DFT results

compound & space group & case & functional & result \\
\hline
CrC$_{2}$ & P6/mmm & with the lattice vectors of CrB$_{2}$ & PBEsol+DMFT & largest local d moment surviving at long times in the paramagnet 1.386 μB; instantaneous d-shell moment (maximum over sites) 2.356 μB; QP mass enhancement 2.648 \\
BaZnHgGa$_{2}$ & Imm2 & - & PET-OMAD-S (machine-learned potential) & wavenumber of the lowest-lying optical phonon at the Brillouin zone centre (negative if imaginary) 48.34 cm^-1 \\